IrO$_{2}$ (100) on TiAl$_{3}$ (112) was studied in r2SCAN+rVV10, where its work of separation equals 4.74 J/m², its shortest distance across equals 1.76 Å and its contact potential equals 1.89 eV. NiSi$_{2}$ in contact with CdS (10-10) was studied in r²SCAN, where its interface energy equals 0.974 J/m².